r2SCAN meta-GGA predicts that Sr<sub>2</sub>BeAs<sub>2</sub> (Cmc2<sub>1</sub>) (constrained to the Sr<sub>2</sub>BeP<sub>2</sub> lattice) has a softest optical mode frequency at q = 0 (negative if unstable) of 65.62 1/cm.
HSE12 gives VWRhNi (Pmmm) a softest optical mode frequency at q = 0 (negative if unstable) of 142.6 1/cm.